tetragonal Ta2NiPd9 [No. 123] by r²SCAN => Ni NQCC (absolute value) 33.6 MHz, Ni NQR frequency ν_NQR (highest line) 16.8 MHz